First-principles data

* Mg4Ag4Zn7Ga in C2, No. 5, distant pair: DFT-r2SCAN minimum Ga–Ga separation 4.886 angstrom
* ordered PdAl0.875Ga0.125 in Fd-3m, No. 227, distant pair: DFT-r2SCAN minimum Ga–Ga separation 5.290 angstrom
* Al4GaB7P12 in Cm, No. 8, closely spaced impurity pair: DFT-HSE06 minimum Ga–Ga separation 3.535 angstrom
* La3Pd3Ag3Al5Ga in P2, No. 3, distant pair: DFT-r2SCAN minimum Ga–Ga separation 6.340 angstrom
* Ir4Rh2Co2Al7Ga in Cm, middle pair: DFT-r2SCAN minimum Ga–Ga separation 4.109 angstrom